Calculations on Mo(CO)3 on O-precovered Mo(110) (11.4 O/nm²) (in-plane cell area 1.75 nm²) with rev-vdW-DF2 (remark: the layer rearranges into a higher form than its reference, and a lower one may exist; the layer has a lower arrangement that the search missed) yield a total net Bader charge summed over the adsorbate atoms of 0.09 e, a ΔΦ_ads of -0.13 eV and a wavenumber of the stiffest harmonic adsorbate mode of 2031 cm^-1. Calculations on MeSH adsorbed on bare monoclinic WO3(001) (coverage 0.92 per nm², intact) with r²SCAN+rVV10 yield a q_ads (Bader, net) of 0.15 e and a shift in the local vacuum level above the surface upon adsorption of -0.61 eV. With rev-vdW-DF2, we obtain for CH2CHCHCH2O adsorbed on the Rh (211) facet a total net Bader charge summed over the adsorbate atoms of -0.48 e, a work function change upon adsorption at one adsorbate per 1.07 nm² of -0.59 eV and a wavenumber of the stiffest harmonic adsorbate mode of 3079 cm^-1. Calculations on CH3CHC adsorbed on Si-terminated tetragonal MoSi2(112) with rev-vdW-DF2 (remark: the surface itself rearranges) yield a total net Bader charge summed over the adsorbate atoms of -1.53 e, a work function change upon adsorption at one adsorbate per 1.24 nm² of -0.36 eV and a wavenumber of the stiffest harmonic adsorbate mode of 3008 cm^-1. With r²SCAN+rVV10, we obtain for TaCl5 on the siloxane-terminated α-quartz SiO2(0001) surface (associative (non-dissociative) adsorption at 0.70 nm⁻²) a q_ads (Bader, net) of 0.01 e and a shift in the local vacuum level above the surface upon adsorption of -0.09 eV. With rev-vdW-DF2, we obtain for CH2C(C)CH2O adsorbed on the Ru (10-15) facet a total net Bader charge summed over the adsorbate atoms of -1.07 e, a work function change upon adsorption at one adsorbate per 1.35 nm² of -0.18 eV and a wavenumber of the stiffest harmonic adsorbate mode of 3059 cm^-1. Calculations on C2H4 adsorbed on TiN(111), with a full layer of O in the places of the next N, and H on one O in three (coverage 1.08 per nm², intact) with r²SCAN+rVV10 (remark: an idealized termination) yield a q_ads (Bader, net) of 0.03 e and a change in work function on adsorption (ΔΦ) of -0.09 eV. With r²SCAN+rVV10, we obtain for CoCp2 adsorbed on Ir(111), with a quarter layer of O in fcc hollows (2×2) (associative (non-dissociative) adsorption at 0.98 nm⁻²) a q_ads (Bader, net) of 0.61 e, a change in work function on adsorption (ΔΦ) of -2.67 eV and an absolute value of the Hirshfeld magnetic moment on the adsorbate of 0.00 Bohr magnetons.